DFT results

r²SCAN predicts that Fe3AlSi2(110) [P4/mmm, tetragonal] (slab thickness = 7.8 Å) has a magnetic moment of 0.51 μB per atom.
HSEsol gives LaCrAs2(11-20) [R-3m, rhombohedral] (slab thickness = 4.0 Å) a magnetic moment of 0.75 μB per atom.
PBEsol gives Rh6Ni5Pt3 [Amm2, orthorhombic] a magnetic moment of 0.35 μB per atom.
HSE06 predicts that Y2Mn2ReNiSi4 [I-4, tetragonal] has a magnetic moment of 0.76 μB per atom.
PBEsol predicts that Cu2NiO3(100) [Pmmn, orthorhombic] (slab thickness = 7.9 Å) (remark: not the ground state; doubtful) has a magnetic moment of 0.05 μB per atom.
PBEsol+SOC gives Fe5PtPdNi3(110) [P4mm, tetragonal] (slab thickness = 3.7 Å) a magnetic moment of 1.78 μB per atom.
WC predicts that MnRu5Ga4(110) [P4/mmm, tetragonal] (slab thickness = 8.4 Å) has a magnetic moment of 0.24 μB per atom.
r²SCAN predicts that the (110) surface of TiVRuSn [F-43m] (6.7 Å film) has a magnetic moment of 0.75 μB per atom.
PBEsol predicts that Mn3PtNi4 [C2/m, monoclinic] has a magnetic moment of 1.54 μB per atom.
HISS predicts that Co2P2O7 [P21/c] (remark: not the ground state) has a magnetic moment of 0.55 μB per atom.
r2SCAN+rVV10 predicts that WMo2Co2(100) [I4mm, tetragonal] (slab thickness = 10.8 Å) has a magnetic moment of 0.52 μB per atom.
WC predicts that Co2PtNi4(100) [Imm2, orthorhombic] (slab thickness = 3.8 Å) has a magnetic moment of 1.05 μB per atom.
r²SCAN gives a (110)-oriented slab of CoGaGe (approximately 10 Å thick, indexed in the ordered unit cell, with Fe on the outermost Co sites) a magnetic moment of 0.32 μB per atom.
HSE06 gives FeIr3Zn2 [Cmmm] a magnetic moment of 0.74 μB per atom.
HSE03 gives WCrO4(010) [Cmmm, orthorhombic] (slab thickness = 6.7 Å) (remark: not the ground state) a magnetic moment of 0.67 μB per atom.
HISS predicts that the (100) surface of WRhNi6 [I4/mmm] (7.3 Å film) has a magnetic moment of 0.51 μB per atom.
PBEsol predicts that NpCuPO(100) [P4/nmm, tetragonal] (slab thickness = 7.4 Å) has a magnetic moment of 0.78 μB per atom.
HSE06 gives the (10-10) surface of Co4ZnGa3 [R-3m] (3.5 Å film) a magnetic moment of 0.79 μB per atom.
PBEsol gives a (10-10)-oriented slab of Sc3RhAl3Sn2 (approximately 12 Å thick, indexed in the ordered unit cell, with Er on the outermost Sc sites) a magnetic moment of 0.28 μB per atom.
PBEsol gives GeCr2VSe2S4 [P1, triclinic] a magnetic moment of 0.72 μB per atom.
SOGGA predicts that Sc5TiIn6 [Immm] has a magnetic moment of 0.15 μB per atom.
r2SCAN+SOC predicts that Cs2TlMnCl6(110) [Fm-3m, cubic] (slab thickness = 7.5 Å) has a magnetic moment of 0.40 μB per atom.
PBEsol predicts that Nb2TiVO8(010) [Imm2, orthorhombic] (slab thickness = 10.0 Å) (remark: doubtful: a label or description may not fit the structure that was computed) has a magnetic moment of 0.16 μB per atom.
PBEsol gives NiAgCu5 [R3m, rhombohedral] a magnetic moment of 0.03 μB per atom.